Compound, Case, Method, Remark, Minimum P(molecule)–Hf(surface) distance [Å], Bader charge of the adsorbate [e]
amorphous HfO2 with 6.7 OH per nm², "PH3 adsorbed, 1.19 nm² cell", r2SCAN+rVV10, one patch of a glass that a learned potential made, 2.98, 0.05